Simulation summary

Task: estimate the DFT-LDA result for BaSr2PbSb2O in I4mm, No. 107 (remark: doubtful: the cell and its end members may not have kept one structure).
Answer: mixing energy relative to BaSr3Sb2O and BaPb3Sb2O in the I4mm structure -40.55 meV atom⁻¹

Task: estimate the HSE06 hybrid DFT result for BaSrPb2Sb2O in Imm2 (remark: doubtful: the cell and its end members may not have kept one structure).
Answer: mixing energy relative to BaSr3Sb2O and BaPb3Sb2O in the I4mm structure -35.06 meV atom⁻¹